Calculated properties

Crystal  Symmetry  Functional  Remark  Top optical phonon [cm⁻¹]
GeVO4  Cmmm, #65  r2SCAN+U  without LO-TO splitting  829